zinc germanium nitride (R3m) | hybrid DFT (HSE06) | computed energy band gap 0.44 eV [measured: ZnGeN2 (Pna21): band gap = 3.2 eV]
α-gallium nitride | HSE06@PBE | computed energy band gap 2.92 eV [measured: band gap = 3.3 eV (wurtzite)]